ωB97M-V//r²SCAN+rVV10 gives the reaction N-H* + Mo(NMe2)4 → N-Mo(NMe2)3* + HNMe2 (Mo(NMe2)4 = tetrakis(dimethylamido)molybdenum) on β-Si3N4(0001) surface with OH and NH densities of 6.0 and 6.0 nm⁻², respectively (1.50 nm² surface unit cell) (remark: r2SCAN+rVV10 missed its lab check on barriers; a higher saddle may lie on the way; an unconfirmed saddle; its electronic state is in doubt; the slab has a lower form) a ΔE‡ (from the adsorbed state) of 1.24 eV and an ETS − E(separated reactants) of 0.37 eV. r²SCAN ΔSCF predicts that S on O's site next to interstitial H in monoclinic HfO2 in P21/c (charge +1, on the O site with 3 Hf at 2.04 to 2.14 Å, atom: O with 1 H at 0.98 Å, 3 Hf at 2.22 to 2.27 Å, 2 O at 2.53 to 2.66 Å and 1 S at 2.67 Å, 1.0 Å from the defect) (remark: such values missed their lab check) has an O 1s XPS chemical shift vs. the equivalent site in the defect-free crystal of 2.15 eV, an O 1s BE shift referenced to the mean over O sites in the pristine host of 1.91 eV, an O 1s BE shift due to initial-state effects, relative to the same lattice site in the pristine bulk of 1.58 eV and a ΔEB(O 1s) due to final-state effects (vs. the same site in the pristine host) of 0.57 eV. LAK on r²SCAN geometries gives an O atom (bonded to 3 In; 3.11 Å from the defect) at an O vacancy holding two H (charge 0; as two H on metals; the missing O was bonded to 2 In and 1 Ga; nearest metals Ga at 1.9 Å, In at 2.1 Å, In at 2.2 Å, Ga at 3.6 Å and In at 3.7 Å) in amorphous In-Ga oxide (In:Ga = 1:1) (remark: such values missed their lab check; a learned potential made the glass) a C_Q (e²qQ/h) of ¹⁷O of 5.49 MHz. scalar-relativistic r²SCAN gives an isolated pair of neutral N and Mn atoms (lowest electronic state found, spin-unrestricted) a ⟨S²⟩ at 0.125 Å of 2.00, a ⟨S²⟩ at 0.15 Å of 2.00, a ⟨S²⟩ at 0.2 Å of 0.00, a ⟨S²⟩ at 0.25 Å of 0.00, a ⟨S²⟩ at 0.3 Å of 0.00 and a ⟨S²⟩ at 0.35 Å of 0.00. PBEsol gives a lone rhodium adatom at a B step on Rh(111) whose edge has tungsten in every second site (remark: the same calculation in r2SCAN+rVV10 missed its lab check on metal adatoms; the added element's arrangement is assumed) an energy change on adsorbing a free atom at the step's foot (negative if bound) of -6.472 eV. rev-vdW-DF2 gives the band of the Ge-H stretch of GeH bonded to three Ge (2 modes per cell) at the reacting site after the step SiH4(g) → SiH3* + H* (at two bonded surface atoms (bare Ge and bare Ge)) on Ge(110) surface with all other sites capped by H (1.4 nm² supercell) (remark: the product may have lower forms) a harmonic vibrational frequency (intensity-weighted average) of 1950 cm⁻¹. r²SCAN with HSE06 band edges predicts that interstitial Cl in ZrO2 in Pca21 (with the pure elements as reservoirs) (remark: a lower state may be missing; the guest may have taken a host atom's site; not checked against measurements) has a formation energy for EF in the middle of the band gap of 3.56 eV and a preferred defect charge q with the electron chemical potential at mid-gap of -1 e. r2SCAN gives an O atom (bonded to 1 In and 2 Zn; to 1 In, 1 Ga and 2 Zn without the defect; 3.90 Å from the defect) at an O vacancy (charge +2; the missing O was bonded to 2 In and 1 Zn; nearest metals In at 2.1 Å, In at 2.4 Å, Zn at 2.7 Å, Ga at 3.1 Å and Zn at 3.4 Å) in amorphous In-Ga-Zn oxide (In:Ga:Zn = 2:1:2) (remark: such values missed their lab check; a learned potential made the glass) a C_Q (e²qQ/h) of ¹⁷O of 3.18 MHz and a quadrupolar asymmetry of 0.61. r2SCAN gives a Ga vacancy near the interface of Al2O3 on GaN(0001) (6.1-Å depth in GaN relative to interface 1, (0001) (Ga-polar) GaN face adjoining Al2O3, bonded to 4 N atoms) (remark: one site in one model; not converged with the cell's size; the same calculation in HSE06 missed its lab check) an Et − Ev (-2/-3), GaN of 1.64 eV. HSE06 predicts that the in-layer Mn interstitial defect in free-standing ML 2H-WS2 (remark: the same atoms are lower as another defect; a hybrid suits the metal reservoir poorly; not checked against measurements) has a formation energy in the 0 charge state from α-Mn of 6.71 eV. RPBE ΔSCF on r²SCAN+rVV10 geometries predicts that a surface Ta atom (bonded to 5 C; 0.2 Å below the surface's top heavy atom; one of 13 alike) of bare TaC(100) (remark: its lab check passed, but had no case like this) has a Ta 4f7/2 BE shift from the substrate signal of -0.12 eV. B3LYP-D4/C-PCM gives the fourth transition state in the aqueous cleavage of the Si-O bond of Si(OSiH3)2F-OSiH3 (a cluster model of SiO2) by water (helped by H3PO4) (3 further explicit waters, etchant at 1 mol/L, associative path; at this point: Si-O breaks) an internuclear distance of the scissile Si–O bond to the leaving group of 2.311 Å and an unsigned wavenumber of the imaginary mode of 124 cm⁻¹. ωB97M-V/SMD//B3LYP-D4 predicts that the third transition state in the aqueous oxidation of the Si-H bond of SiHF2-H by HO2⁻ (3 further explicit waters, etchant at 1 mol/L, multistep oxidation; at this point: Si-O forms and Si-O breaks) has a Wiberg bond index (WBI) for the Si-H bond to the departing group of 0.87, a q_IAO(central Si) of 1.47 e, a net atomic charge of the leaving H from IAO population analysis of -0.21 e and a Wiberg bond index of the forming Si–O bond of 0.08. r²SCAN on r²SCAN+rVV10 geometries predicts that one Ar atom in normal-density SiO2 continuous random network generated by bond switching (closest guest–host pair Ar···O at 2.62 Å, in one cell's bottleneck, bounded by a ring of 7 Si plus 7 O and centred 2.33 Å from the nearest atom of the glass without the guest) (remark: the same calculation in r2SCAN+rVV10 missed its lab check on average over such films; the glass is a bond-switching model) has an Ea for permeation (highest transition state on the easiest route through the glass vs. the free gas) of 1.17 eV and a migration energy Em (deepest site to the peak of the lowest-barrier path across the glass) of 1.14 eV. CCSD(T)//ωB97X-D3(BJ) predicts that NbS(g) + e⁻ → Nb(g) + S⁻(g) (remark: not checked against measurements; some of this molecule's thresholds have a large triples correction) has a thermochemical threshold at 0 K of 3.46 eV. ωB97M-V//ωB97X-D3(BJ) predicts that the gas-phase dissociation Y(MeCp)3⁺ → Y(MeCp)2 + MeCp⁺ (remark: not checked against measurements; a ground state's spin is unsure) has a reaction energy for dissociation at 0 K of 5.16 eV. rev-vdW-DF2 predicts that RuF4 on the Al-terminated (100) surface of RuAl has a d(Ru_ads–Al_surf), shortest of 2.73 Å, a minimum Ru-Ru bond length between adsorbate and surface of 3.03 Å, a d(F_ads–Al_surf), shortest of 1.79 Å and a d(Ru–F) in the adsorbate of 2.11 Å. r2SCAN gives a Zn atom (bonded to 3 O and 1 H; to 4 O without the defect; 1.70 Å from the defect) at an O vacancy holding one H (charge -1; as H on metal; the missing O was bonded to 2 Ga and 2 Zn; nearest metals Zn at 1.9 Å, Ga at 2.1 Å, Ga at 2.1 Å, Zn at 2.2 Å and Zn at 3.2 Å) in amorphous Ga-Zn oxide (Ga:Zn = 1:1) (remark: not checked against measurements; a learned potential made the glass; metals trap two of the electrons, and in HSE06 such forms are almost never as stable as charge +1; without the cell's charged background, about 0.2 eV higher per unit of positive charge; with the core hole its sign may differ) a ΔEB(Zn 1s, initial state) with respect to the pristine-film Zn average of 0.61 eV and a Zn 1s binding energy shift in the initial-state approximation, relative to the same atom without the defect of 0.31 eV. r²SCAN-D4//PBE0-D3(BJ) predicts that the gas-phase reaction Pt(iPr-fmd)2 → Pt(iPr-fmd) + iPr-fmd (iPr-fmd: N,N'-diisopropylformamidinato) (remark: not checked against measurements) has a bond dissociation energy at 298 K (as an enthalpy) of 435.7 kJ mol⁻¹. r²SCAN-D4//ωB97X-D3(BJ) predicts that the gas-phase dissociative electron attachment e⁻ + Te(iPr) → Te + iPr⁻ (remark: not checked against measurements; a structure keeps a stray imaginary mode) has a thermochemical threshold at 0 K of 2.33 eV. HSE06+D3(BJ)//r²SCAN+rVV10 predicts that the GaN(10-10)-supported Au_4 cluster (bare support) (lowest-energy structure found, unreacted with the surface) (remark: the same calculation in r2SCAN+rVV10 missed its lab check; a larger cell may hold a lower, longer shape) has a −E_form per atom of the adsorbed cluster, relative to isolated adatoms (positive = stable) of 0.76 eV, a cohesive energy per atom of the adsorbed cluster, including its bonding to the surface, vs. free atoms (positive = bound) of 2.76 eV and a binding energy relative to separate adsorbed clusters of 2 and 2 atoms (positive if bound) of 0.51 eV. r²SCAN+rVV10 gives the reaction Cl(g) + H* → HCl(g) (abstraction by a radical) at a surface C atom at a step's edge on stepped H-terminated 4H-SiC(0001) surface with bilayer-high steps (surface cell area 2.62 nm²) (remark: other bonds change too) a zero-point vibrational correction to Ea, from the start of the path of -0.21 eV, a zero-point energy correction to the transition-state energy relative to the separated reactants of -0.18 eV, a zero-point correction to E_ads before reaction of -0.03 eV and a ZPE correction to the reaction energy, separated reactants → separated products of -0.12 eV. PBEsol predicts that P21/c ZrO2 with 6.25% of the cations replaced by Cr, charge-balanced by O vacancies at 1.56% site concentration (fully relaxed, single Zr30Cr2O63 SQS) (remark: not checked against measurements) has a ΔE relative to the polar Pca2_1 phase of -49.1 meV per formula unit. PBEsol predicts that an isolated Mo adatom on W(110) with 25% Ta in the top layer (remark: not checked against measurements; the added element's arrangement is assumed) has a minimum activation energy for surface diffusion by hopping of 1.375 eV. PBEsol gives wurtzite AlN containing 37.5 at.% scandium relative to total cations (stress-free, one Al30Sc18N48 SQS, homogeneous ferroelectric reversal along the path through the layered-hexagonal nonpolar reference) (remark: the same calculation in r2SCAN+rVV10 missed its lab check; probably an upper bound; real films switch at far lower fields) a forward intrinsic coercive field (maximum-slope estimate from the switching path) of 6.6 MV/cm and a theoretical intrinsic coercivity from the steepest slope of the polarization-reversal path, backward of 6.7 MV/cm. rev-vdW-DF2 gives a single Br_Al defect 1.1 Å beneath the Al-terminated Al3Ta(110) surface (optimized geometry has Br off its nominal site) (remark: metastable, as the impurity lies lower away from the site) a signed vertical distance of Br above the clean slab's top atoms of 0.37 Å, a shift of Br from its lattice site of 1.42 Å, a shortest Br–Al distance of 2.75 Å, a shortest Br–Ta distance of 3.05 Å, a q_Bader(Br) of -0.85 e and a max. host atom displacement of 0.21 Å. r²SCAN+rVV10 gives the etch step (*Si)2(*SiH)SiH + HCl(g) → (*Si)2SiHCl + *SiH2 (HCl breaking the Si-Si dimer bond; doped with As; As in place of a subsurface Si, two bonds from the site) on H/Si(100)-(2×1) with H-Si-Si-H dimers (1.18 nm² supercell) (remark: a state is metallic, and so sensitive to the k-mesh; for very heavy doping, and the dopant's effect is uncertain by about 0.1 eV) a Δμz per cell (surface with adsorbed products − initial surface, z pointing out of the surface) of -0.11 e Å. optB88-vdW//rev-vdW-DF2 gives cyclo[C(CH2CH3)(Si)CHCHCHCH] adsorbed on RuSi(110) (CsCl structure) with mixed Ru/Si termination (remark: the same calculation in rev-vdW-DF2 missed its lab check) a ΔE_form with CH4, SiH4 and H2 gases as the energy reference of 6.08 eV. r2SCAN predicts that the Ga2O3(001) surface in C2/m, no. 12 (β-gallia-type structure, axes b < c < a, β = 104°, 17.0 Å slab, relaxed in the 1×1 cell, cut between atomic planes 0.71 Å apart, with O outermost on both sides, for the O atom 1.93 Å below the outermost atom) (remark: may depend on the slab's thickness) has an atomic displacement along the outward surface normal from the bulk-truncated position of -0.19 Å, a displacement parallel to the surface from the ideal bulk site of 0.13 Å, a Bader charge of -1.31 e and a minimum O-Ga distance of 1.816 Å. ωB97M-V without VV10//ωB97X-D3(BJ) gives gaseous Se(NEtMe)(OH) (name: (ethylmethylamido)(hydroxo)selenium) (remark: not checked against measurements) a mean electronic polarisability at zero frequency of 11.9 Å³. transition-state theory on r²SCAN+rVV10 (no better than guessing on published processes) gives the initial uptake of MoCl5 after the inhibitor (dimethylamino)trimethylsilane (100 Pa; a full layer wherever it stays) on bare Mo(110) versus amorphous SiO2 with 4.1 Si-CH3 per nm² (precursor at 10 Pa) (remark: this method missed its lab check on sticking probabilities; first steps on ideal surfaces, not a film's selectivity; one patch of a glass that a learned potential made; the limits are for a further step that takes 1 s or no time; the slab may have a lower form; this approach missed its lab check on selectivity; uptake on Mo(110) may be too high) a lower limit of log10 of the uptake rate on Mo(110) over that on methylated SiO2 (250 °C) of 18.3, a lower limit of log10 of the uptake rate on Mo(110) over that on methylated SiO2 (400 °C) of 15.4, a lower limit of log10 of the uptake rate on Mo(110) over that on methylated SiO2 (550 °C) of 13.5, a upper limit of log10 of the uptake rate on Mo(110) over that on methylated SiO2 (250 °C) of 21.9, a upper limit of log10 of the uptake rate on Mo(110) over that on methylated SiO2 (400 °C) of 18.2 and a upper limit of log10 of the uptake rate on Mo(110) over that on methylated SiO2 (550 °C) of 15.8. HSE06 predicts that oxygen vacancy (V_O) close to the interface between amorphous SiO2 and amorphous InGaZnO4 (model 2) (0.5 Å into the amorphous InGaZnO4 from interface 2, total charge +2, reaction: H in the O vacancy + H on a nearby anion → the vacancy + H2) (remark: one path at one site in one model; an end point may not be fully relaxed; more than one step, with one saddle converged; the path dips below its end; not checked against measurements) has an activation energy of the reverse reaction of 2.32 eV.